NbNiCuZn in P4mm
functional: r2SCAN
atomic volume: 13.2 Å3/atom

Tl₄SrMn₃F₁₂ in Im3̄m, No. 229
functional: r²SCAN+U
atomic volume: 16.6 Å3/atom

Ag₁₂Ga₆Al in R3̄, No. 148
functional: r2SCAN
atomic volume: 16.9 Å3/atom

Ba₂In₂Bi₅ in P4/mmm, No. 123
functional: r²SCAN+rVV10
atomic volume: 33.6 Å3/atom

LiTi₂I₆ in P1̄, No. 2
functional: r²SCAN+U+rVV10
atomic volume: 33.9 Å3/atom

Y₄Sc₂Zn₃C₃ in C2/c, No. 15
functional: r2SCAN
atomic volume: 19.3 Å3/atom

HfCrAl in Amm2
functional: r2SCAN
atomic volume: 16.9 Å3/atom

LiCaHg in Cmcm
functional: r2SCAN
atomic volume: 24.7 Å3/atom

Cm₅Ru₂O₁₂ in C2/m, No. 12
functional: r2SCAN
atomic volume: 14.1 Å3/atom

Mg2CuGa3 in Pmm2
functional: r2SCAN
atomic volume: 17.1 Å3/atom

Rb₆InP₃ in P1, No. 1
functional: r²SCAN+rVV10
atomic volume: 35.8 Å3/atom

Mg₁₄CrAl in Amm2, No. 38
functional: r2SCAN
atomic volume: 21.5 Å3/atom

Zr₄AlGe₇ in I4̄m2, No. 119
functional: r2SCAN
atomic volume: 18.1 Å3/atom

ZrAsSe in Immm, No. 71
functional: r2SCAN
atomic volume: 20.6 Å3/atom

CsBaYCl₆ in P3̄1c, No. 163
functional: r²SCAN+rVV10
atomic volume: 37.5 Å3/atom

Ba₁₂AgAu₅ in C2/m, No. 12
functional: r²SCAN+rVV10
atomic volume: 48.4 Å3/atom